Simulation summary

- 3C-CSi (F-43m), point defect Be_Si, defect charge -2, concentration 1e20 cm⁻³, carrier-phonon scattering not included: HSE06 (partly with r²SCAN force constants) + T-matrix and Boltzmann transport (remark: the same calculation in r2SCAN missed its lab check on dopants that give free carriers; the change in the bonds probably reaches beyond the atoms calculated) average phonon-defect scattering rate at 2 THz due to the mass difference only 0.029 ns⁻¹, average phonon-defect scattering rate at 3 THz due to the mass difference only 0.15 ns⁻¹, average phonon-defect scattering rate at 4 THz due to the mass difference only 0.48 ns⁻¹, average phonon-defect scattering rate at 6 THz due to the mass difference only 2.5 ns⁻¹, average phonon-defect scattering rate at 8 THz due to the mass difference only 9.5 ns⁻¹, average phonon-defect scattering rate at 12 THz due to the mass difference only 67 ns⁻¹